## H-terminated Si(111) with one H per top-layer Si atom, etch step (*Si)GeHCl2 → *SiCl + GeHCl(g) (GeHCl leaving), 1.15 nm² supercell
transition-state theory on rev-vdW-DF2//r²SCAN+rVV10 results
remark: r2SCAN+rVV10 missed its lab check on barriers; the products lie above the transition state
lg(k/s⁻¹) for passage over the barrier at 25 °C: -5.9
lg(k/s⁻¹) for passage over the barrier at 250 °C: 2.2
lg(k/s⁻¹) for passage over the barrier at 600 °C: 6.5